DFT results

Calculations on a neutral vacant antimony site (site 2 of 2) in CsNaMg$_{2}$Sb$_{2}$ [P4mm, tetragonal] (24-atom cell, from the pure elements) with r2SCAN+D3(BJ)-ATM yield a defect formation energy of 3.41 eV. With HSE06, we obtain for a neutral vacant calcium site in Ca$_{2}$RhIn$_{3}$ [P6$_{3}$/mmc, hexagonal] (36-atom cell, from the pure elements) (remark: doubtful: it includes the strain energy of another functional's geometry) a defect formation energy of 2.23 eV. Calculations on a neutral vacant tellurium site (site 3 of 3) in HgZnSTe [P3m1, trigonal] (36-atom cell, from the pure elements) with PET-OMat-S (machine-learned potential) yield a defect formation energy of 0.66 eV. With MS-B86bl, we obtain for a neutral vacant rhenium site in Ba$_{2}$ZnReO$_{6}$ [Fm$\bar{3}$m, cubic] (40-atom cell, from the pure elements) (remark: doubtful: it includes the strain energy of another functional's geometry) a defect formation energy of 7.35 eV. Calculations on a neutral phosphorus self-interstitial in In$_{2}$GaP$_{3}$ [P2$_{1}$, monoclinic] (24-atom cell, from the pure elements) with PET-OMat-S+D3(BJ) (machine-learned potential) yield a defect formation energy of 2.77 eV. With MACE-MPA-0 (machine-learned potential), we obtain for a neutral vacant palladium site in FePtPdCu [I$\bar{4}$m2, tetragonal] (32-atom cell, from the pure elements) a defect formation energy of 1.65 eV. Calculations on a neutral titanium antisite on the tantalum site in Ti$_{2}$TaSn [P4$_{2}$/mmc, tetragonal] (32-atom cell, from the pure elements) with OFR2 (remark: doubtful: it includes the strain energy of another functional's geometry) yield a defect formation energy of -0.49 eV. With r2SCAN+SOC, we obtain for a neutral tin antisite on the iridium site (5-fold site) in CaIr$_{2}$Sn$_{2}$ [P4/nmm, tetragonal] (30-atom cell, from the pure elements) (remark: doubtful: it includes the strain energy of another functional's geometry) a defect formation energy of 1.39 eV. Calculations on a neutral iridium antisite on the molybdenum site (next to 4 Ir and 10 Mo) in Mo$_{12}$Ir$_{2}$PtAl [Pmm2, orthorhombic] (32-atom cell, from the pure elements) with PET-MAD-S 1.6 (machine-learned potential) yield a defect formation energy of -0.02 eV. With HSE06, we obtain for the neutral S vacancy (site 2 of 7) in Mo3ReS7Te [Pm] (24-atom cell, chemical potentials of the pure elements) (remark: doubtful: it includes the strain energy of another functional's geometry) a defect formation energy of 3.39 eV. Calculations on a neutral vacant iridium site (site 4 of 5) in ordered Hf$_{0.75}$Ti$_{0.25}$Ir$_{3}$ [P4/mmm, tetragonal] (32-atom cell, from the pure elements) with MACE-MPA-0 (machine-learned potential) yield a defect formation energy of 2.48 eV. Calculations on a neutral vacant copper site in KCu$_{4}$S$_{3}$ [P4/mmm, tetragonal] (32-atom cell, from the pure elements) with GGA-PBEsol yield a defect formation energy of 0.34 eV. With r²SCAN, we obtain for a neutral vacant bismuth site (site 2 of 2) in Ba$_{8}$Bi$_{5}$Se [I$\bar{4}$, tetragonal] (28-atom cell, from the pure elements) a defect formation energy of 1.57 eV. Calculations on a neutral tin antisite on the aluminum site in Hf$_{5}$AlSn$_{2}$ [C2/c, monoclinic] (32-atom cell, from the pure elements) with GGA-PBEsol yield a defect formation energy of -0.23 eV. With OFR2, we obtain for a neutral ruthenium antisite on the gallium site in YRu$_{2}$Ga$_{2}$B [P4/mmm, tetragonal] (24-atom cell, from the pure elements) (remark: doubtful: it includes the strain energy of another functional's geometry) a defect formation energy of 2.22 eV. Calculations on a neutral vacant arsenic site (8-fold site) in BaSrZnAs$_{2}$ [Cmc2$_{1}$, orthorhombic] (30-atom cell, from the pure elements) with vdW-DF-C09 (remark: doubtful: it includes the strain energy of another functional's geometry) yield a defect formation energy of 3.73 eV. With GGA-PBEsol, we obtain for a neutral vacant chlorine site in caesium uranyl chloride (Cs$_{2}$UO$_{2}$Cl$_{4}$) [C2/m, monoclinic] (36-atom cell, from the pure elements) a defect formation energy of 2.66 eV. With PET-OMAD-S (machine-learned potential), we obtain for a neutral vacant aluminum site (next to 8 Al, 1 Nb and 3 Ti) in TiNbAl$_{6}$ [C2/m, monoclinic] (24-atom cell, from the pure elements) a defect formation energy of 2.35 eV. With PET-OMat-S (machine-learned potential), we obtain for a neutral aluminum self-interstitial in Ga$_{6}$AlP$_{3}$As$_{4}$ [Cm, monoclinic] (42-atom cell, from the pure elements) (remark: doubtful: a label or description may not fit the structure that was computed) a defect formation energy of 2.17 eV. Calculations on a neutral oxygen self-interstitial in MgCu$_{6}$O$_{8}$ [Fm$\bar{3}$m, cubic] (30-atom cell, from the pure elements) with GGA-PBEsol yield a defect formation energy of 0.89 eV. Calculations on a neutral H interstitial in Ti2RuZn [P4/mmm] (32-atom cell, from the pure elements) with OFR2 (remark: doubtful: it includes the strain energy of another functional's geometry) yield a defect formation energy of 0.14 eV. Calculations on a neutral potassium self-interstitial in potassium lutetium double tungstate (KLuW$_{2}$O$_{8}$) [C2/c, monoclinic] (24-atom cell, from the pure elements) with HSE06 (remark: doubtful: it includes the strain energy of another functional's geometry) yield a defect formation energy of 2.91 eV. With MACE-MPA-0 (machine-learned potential), we obtain for a neutral palladium antisite on the copper site in ScPdCuSn [F$\bar{4}$3m, cubic] (32-atom cell, from the pure elements) a defect formation energy of -1.06 eV. With rev-vdW-DF2, we obtain for a neutral vacant silver site (next to 2 Ag and 10 Au) in Au$_{7}$Ag$_{5}$ [C2/m, monoclinic] (36-atom cell, Au-rich) (remark: doubtful: it includes the strain energy of another functional's geometry) a defect formation energy of 0.75 eV.